First-principles data

r2SCAN gives Al8Mn4Lu (space group I4/mmm) an energy gain of noncollinear order over the lowest collinear state of 0.0 meV per magnetic atom, an energy lowering due to spin noncollinearity with the structure frozen of 0.0 meV per magnetic atom, a stabilisation energy of non-coplanar magnetic order with respect to the lowest-energy planar or collinear order of 0.0 meV per magnetic atom, an energy lowering from the trial's own spin structure to the most stable one found, whether collinear or non-collinear of 0.0 meV per magnetic atom, a resultant moment per magnetic site with spin orientations relaxed of 0.00 μB and a magnetization allowing for noncollinear spins of 0.00 T. r2SCAN gives Fe5O8 (space group C2/m) an energy gain of noncollinear order over the lowest collinear state of 0.0 meV per magnetic atom, an energy lowering due to spin noncollinearity with the structure frozen of 0.0 meV per magnetic atom, a stabilisation energy of non-coplanar magnetic order with respect to the lowest-energy planar or collinear order of 0.0 meV per magnetic atom, an energy lowering from the trial's own spin structure to the most stable one found, whether collinear or non-collinear of 0.0 meV per magnetic atom, a resultant moment per magnetic site with spin orientations relaxed of 0.80 μB and a magnetization allowing for noncollinear spins of 0.34 T. r2SCAN+U gives CrCsF4 (space group P-62m) an energy gain of noncollinear order over the lowest collinear state of 0.6 meV per magnetic atom, an energy lowering due to spin noncollinearity with the structure frozen of 0.0 meV per magnetic atom, a stabilisation energy of non-coplanar magnetic order with respect to the lowest-energy planar or collinear order of 0.0 meV per magnetic atom, an energy lowering from the trial's own spin structure to the most stable one found, whether collinear or non-collinear of 0.9 meV per magnetic atom, an angle between moments on the nearest non-collinearly aligned neighbours of 120 ° and a resultant moment per magnetic site with spin orientations relaxed of 0.00 μB. r2SCAN gives InMnY (space group P-62m) an energy gain of noncollinear order over the lowest collinear state of 11.6 meV per magnetic atom, an energy lowering due to spin noncollinearity with the structure frozen of 25.2 meV per magnetic atom, a stabilisation energy of non-coplanar magnetic order with respect to the lowest-energy planar or collinear order of 0.0 meV per magnetic atom, an energy lowering from the trial's own spin structure to the most stable one found, whether collinear or non-collinear of 11.6 meV per magnetic atom, an angle between moments on the nearest non-collinearly aligned neighbours of 120 ° and a resultant moment per magnetic site with spin orientations relaxed of 0.00 μB. r2SCAN gives Fe2IrTcO8 (space group P2) an energy gain of noncollinear order over the lowest collinear state of 0.0 meV per magnetic atom, an energy lowering due to spin noncollinearity with the structure frozen of 0.0 meV per magnetic atom, a stabilisation energy of non-coplanar magnetic order with respect to the lowest-energy planar or collinear order of 0.0 meV per magnetic atom, an energy lowering from the trial's own spin structure to the most stable one found, whether collinear or non-collinear of 0.0 meV per magnetic atom, a resultant moment per magnetic site with spin orientations relaxed of 0.00 μB and a magnetization allowing for noncollinear spins of 0.00 T. r2SCAN predicts that Fe2Ga2GeN5 (space group C2) has an energy gain of noncollinear order over the lowest collinear state of 0.0 meV per magnetic atom, an energy lowering due to spin noncollinearity with the structure frozen of 0.0 meV per magnetic atom, a stabilisation energy of non-coplanar magnetic order with respect to the lowest-energy planar or collinear order of 0.0 meV per magnetic atom, an energy lowering from the trial's own spin structure to the most stable one found, whether collinear or non-collinear of 0.0 meV per magnetic atom, a resultant moment per magnetic site with spin orientations relaxed of 0.00 μB and a magnetization allowing for noncollinear spins of 0.00 T. r2SCAN predicts that Mo2Cu2KCl9 (space group P-6) has an energy gain of noncollinear order over the lowest collinear state of 0.0 meV per magnetic atom, an energy lowering due to spin noncollinearity with the structure frozen of 0.0 meV per magnetic atom, a stabilisation energy of non-coplanar magnetic order with respect to the lowest-energy planar or collinear order of 0.0 meV per magnetic atom, an energy lowering from the trial's own spin structure to the most stable one found, whether collinear or non-collinear of 0.0 meV per magnetic atom, a resultant moment per magnetic site with spin orientations relaxed of 0.00 μB and a magnetization allowing for noncollinear spins of 0.00 T. r2SCAN predicts that CoF3 (cobalt(III) fluoride) (space group C2) has an energy gain of noncollinear order over the lowest collinear state of 0.0 meV per magnetic atom, an energy lowering due to spin noncollinearity with the structure frozen of 0.0 meV per magnetic atom, a stabilisation energy of non-coplanar magnetic order with respect to the lowest-energy planar or collinear order of 0.0 meV per magnetic atom, an energy lowering from the trial's own spin structure to the most stable one found, whether collinear or non-collinear of 0.0 meV per magnetic atom, a resultant moment per magnetic site with spin orientations relaxed of 0.80 μB and a magnetization allowing for noncollinear spins of 0.17 T. r2SCAN gives B2 ZnMn (space group Pm-3m) an energy gain of noncollinear order over the lowest collinear state of 65.4 meV per magnetic atom, an energy lowering due to spin noncollinearity with the structure frozen of 58.8 meV per magnetic atom, a stabilisation energy of non-coplanar magnetic order with respect to the lowest-energy planar or collinear order of 0.0 meV per magnetic atom, an energy lowering from the trial's own spin structure to the most stable one found, whether collinear or non-collinear of 65.4 meV per magnetic atom, an angle between moments on the nearest non-collinearly aligned neighbours of 104 ° and a resultant moment per magnetic site with spin orientations relaxed of 2.29 μB. r2SCAN+rVV10 gives MnSe (manganese(II) selenide) (space group P-43m) an energy gain of noncollinear order over the lowest collinear state of 0.0 meV per magnetic atom, an energy lowering due to spin noncollinearity with the structure frozen of 0.0 meV per magnetic atom, a stabilisation energy of non-coplanar magnetic order with respect to the lowest-energy planar or collinear order of 0.0 meV per magnetic atom, an energy lowering from the trial's own spin structure to the most stable one found, whether collinear or non-collinear of 0.0 meV per magnetic atom, a resultant moment per magnetic site with spin orientations relaxed of 2.50 μB and a magnetization allowing for noncollinear spins of 0.58 T. r2SCAN predicts that Cr2Mn2NiSe6 (space group R-3) has an energy gain of noncollinear order over the lowest collinear state of 0.0 meV per magnetic atom, an energy lowering due to spin noncollinearity with the structure frozen of 0.0 meV per magnetic atom, a stabilisation energy of non-coplanar magnetic order with respect to the lowest-energy planar or collinear order of 0.0 meV per magnetic atom, an energy lowering from the trial's own spin structure to the most stable one found, whether collinear or non-collinear of 0.0 meV per magnetic atom, a resultant moment per magnetic site with spin orientations relaxed of 2.80 μB and a magnetization allowing for noncollinear spins of 0.76 T. r2SCAN+U predicts that Li2MnSiO4 (lithium manganese orthosilicate) (space group Pc) has an energy gain of noncollinear order over the lowest collinear state of 0.0 meV per magnetic atom, an energy lowering due to spin noncollinearity with the structure frozen of 0.0 meV per magnetic atom, a stabilisation energy of non-coplanar magnetic order with respect to the lowest-energy planar or collinear order of 0.0 meV per magnetic atom, an energy lowering from the trial's own spin structure to the most stable one found, whether collinear or non-collinear of 0.0 meV per magnetic atom, a resultant moment per magnetic site with spin orientations relaxed of 0.00 μB and a magnetization allowing for noncollinear spins of 0.00 T. r2SCAN+U predicts that Mn3BaO4 (space group I-42m) has an energy gain of noncollinear order over the lowest collinear state of 4.5 meV per magnetic atom, an energy lowering due to spin noncollinearity with the structure frozen of 4.2 meV per magnetic atom, a stabilisation energy of non-coplanar magnetic order with respect to the lowest-energy planar or collinear order of 0.0 meV per magnetic atom, an energy lowering from the trial's own spin structure to the most stable one found, whether collinear or non-collinear of 4.5 meV per magnetic atom, an angle between moments on the nearest non-collinearly aligned neighbours of 131 ° and a resultant moment per magnetic site with spin orientations relaxed of 0.53 μB. r2SCAN predicts that Al8Fe4Ca (space group I4/mmm) has an energy gain of noncollinear order over the lowest collinear state of 0.0 meV per magnetic atom, an energy lowering due to spin noncollinearity with the structure frozen of 0.0 meV per magnetic atom, a stabilisation energy of non-coplanar magnetic order with respect to the lowest-energy planar or collinear order of 0.0 meV per magnetic atom, an energy lowering from the trial's own spin structure to the most stable one found, whether collinear or non-collinear of 0.0 meV per magnetic atom, a resultant moment per magnetic site with spin orientations relaxed of 1.93 μB and a magnetization allowing for noncollinear spins of 0.47 T. r2SCAN+U gives Mn5Ni4F18 (space group P321) an energy gain of noncollinear order over the lowest collinear state of 0.0 meV per magnetic atom, an energy lowering due to spin noncollinearity with the structure frozen of 0.0 meV per magnetic atom, a stabilisation energy of non-coplanar magnetic order with respect to the lowest-energy planar or collinear order of 0.0 meV per magnetic atom, an energy lowering from the trial's own spin structure to the most stable one found, whether collinear or non-collinear of 0.0 meV per magnetic atom, a resultant moment per magnetic site with spin orientations relaxed of 1.89 μB and a magnetization allowing for noncollinear spins of 0.61 T. r2SCAN predicts that Mn2Ir2Al (space group I4/mmm) has an energy gain of noncollinear order over the lowest collinear state of 4.8 meV per magnetic atom, an energy lowering due to spin noncollinearity with the structure frozen of 4.0 meV per magnetic atom, a stabilisation energy of non-coplanar magnetic order with respect to the lowest-energy planar or collinear order of 0.0 meV per magnetic atom, an energy lowering from the trial's own spin structure to the most stable one found, whether collinear or non-collinear of 4.8 meV per magnetic atom, an angle between moments on the nearest non-collinearly aligned neighbours of 118 ° and a resultant moment per magnetic site with spin orientations relaxed of 0.00 μB.